First-principles data

Compound; Symmetry; Case; Theory; Remark; Result; experimental value
orthorhombic In3Na2Sn3; Pmmm; -; PET-OMat-S (machine-learned potential); -; "Hill shear modulus 13.97 GPa; Young's modulus (Voigt–Reuss–Hill average) 36.65 GPa; largest normal-mode wavenumber at the simulation cell's Brillouin-zone center 163.6 cm-1"; -
WAl5; P6322; neutral Al vacancy (site 2 of 3), 36-atom cell; DFT-PBEsol; -; D(E) averaged from about 0.4 eV below to about 0.4 eV above E_F 0.259 states/eV per atom; -
CoNiAs2; P-3m1; (11-20) surface, 5.4 Å film; vdW-DF-C09; doubtful: it includes the strain energy of another functional's geometry; E_surf 1.65 J/m^2; -
monoclinic Al2InP3; Cm; Hf_In defect (site 2 of 2), site fraction 1/6; DFT-PBE; doubtful: the moment doesn't fit the electron count, so bands are partly filled on this k-mesh; "total magnetization of the cell 0.750 μ_B; maximum atom-resolved spin moment 0.249 μ_B"; -
cubic cadmium selenide; F-43m; (110) surface plane, 11.0 Å slab; HSE06@PBE; -; E_vac − E_CBM 4.26 eV; CdSe (wurtzite, P63mc): electron affinity 4.95 eV (300 K)
Na3PSe4; P-421c; -; DFT-PBE; -; compression modulus 20 GPa; -
InAl3PAs3; Cm; Cd substituting for In, 1 in 4; DFT-PBEsol; -; ΔE_sub 1.00 eV; -
orthorhombic CoNi3Si8; Cmmm; V_Ni× defect (site 1 of 2), 24-atom supercell; DFT-PBE; -; D(E) averaged from about 0.4 eV below to about 0.4 eV above E_F 0.271 states/eV per atom; -
hexagonal HfZr; P-6m2; (11-20) surface plane, 7.9 Å slab; PW91; doubtful; D(E) averaged from about 0.2 eV below to about 0.2 eV above E_F 0.929 states/eV per atom; -
cubic lithium zinc antimonide; -; Si_Sb defect, site fraction 1/8; HSE03; -; "calculated maximum bandgap in the neighbourhood of the Fermi energy 0.997 eV; calculated highest occupied to lowest unoccupied eigenvalue gap 0.000 eV"; -
As2CrMn; -; film with its surfaces parallel to the (010) planes, ~12 Å thick, indexed on the ordered crystal's axes; DFT-r2SCAN; -; "D(E) averaged from about 0.2 eV below to about 0.2 eV above E_F 0.563 states/eV per atom; spin polarization P close to the Fermi level -12.25 %; maximum atom-resolved spin moment 2.974 μ_B"; -
MnCoP; P-62m; -; DFT-r2SCAN; doubtful: it includes the strain energy of another functional's geometry; heat of formation -0.62 eV per atom; -
orthorhombic CoFe3; Pmma; (100) surface plane, 7.9 Å slab; DFT-PBEsol; -; E_surf 2.77 J/m^2; -
cubic CoCrIrPb; F-43m; -; PET-OMat-S (machine-learned potential); -; lowest Γ-point phonon frequency excluding acoustic modes (imaginary reported as negative) 128.4 cm-1; -
In; P63/mmc; (10-10) surface, 11.4 Å film; DFT-PBEsol; -; "nearest-neighbor distance averaged over all atoms 3.245 Å; height difference between the highest and lowest nuclei in the film 10.32 Å; shortest interatomic distance 3.225 Å"; -
WMoN2; P3m1; -; MACE-MPA-0 (machine-learned potential); -; single-crystal elastic constant C44 41.06 GPa; -